Formula	Symmetry	System	Method	Remark	Result	experiment
orthorhombic Sr2Si	Pnma	-	DFT (r2SCAN)	-	calculated maximum gap around the Fermi energy 0.621 eV; calculated electronic gap between occupied and empty levels 0.621 eV	-
InAl5P2Sb4	P1	Cd substituting for In, 1 in 4	DFT (PBEsol)	-	calculated maximum gap around the Fermi energy 0.223 eV; calculated electronic gap between occupied and empty levels 0.000 eV	-
ordered Pb$_3$CdSe$_{0.5}$Te$_{3.5}$	#6	neutral point defect Cd$_{\mathrm{Pb}}$ (site 6 of 6), simulation box of 32 atoms	hybrid DFT (HSE06)	-	calculated maximum gap around the Fermi energy 0.955 eV; calculated electronic gap between occupied and empty levels 0.955 eV	-
2H delafossite copper gallium oxide	-	-	DFT (LDA)	-	calculated maximum gap around the Fermi energy 0.832 eV; calculated electronic gap between occupied and empty levels 0.832 eV	CuGaO2 (phase not stated): optical gap 3.6 eV (direct absorption edge, at F and L points)
NaCl-type gallium(III) nitride	-	point defect Ag$_{\mathrm{Ga}}$, 1 of 16 replaced	MN12-SX	doubtful	calculated maximum gap around the Fermi energy 0.933 eV; calculated electronic gap between occupied and empty levels 0.933 eV	undoped GaN (hexagonal, P63mc): band gap 3.5 eV (0 K)
copper(I) dicyanamide (CuC$_2$N$_3$)	#63	point defect Co$_{\mathrm{Cu}}$, 1 of 8 replaced	HSE06+D3(BJ)	-	calculated maximum gap around the Fermi energy 2.627 eV; calculated electronic gap between occupied and empty levels 2.627 eV; total spin moment per cell 2 μ_B; max. atomic spin moment m$_s$ 1.712 μ_B	-
Sr$_4$SbBr$_5$	#12	-	hybrid DFT (HSE06)	-	calculated maximum gap around the Fermi energy 2.222 eV; calculated electronic gap between occupied and empty levels 2.222 eV	-
PbZnSeTe	-	2D slab	DFT (r2SCAN)	-	calculated maximum gap around the Fermi energy 1.621 eV; calculated electronic gap between occupied and empty levels 1.621 eV	-